Simulation summary

| compound | space group | functional | theoretical band-gap energy [eV] |
|---|---|---|---|
| Ca3BN3 | P4/mmm | QSGW | 2.51 |
| LiIr2Zn4 | I4/mmm | r2SCAN | 0.00 |